Calculated properties

Compound & Symmetry & Case & Theory & Wavenumber of the lowest-lying optical phonon at the Brillouin zone centre (negative if imaginary) [1/cm] \\
\hline
As$_{2}$GaIn$_{5}$Sb$_{4}$ & C2 & +3% biaxial strain in the (001) plane & SOGGA & 39.39 \\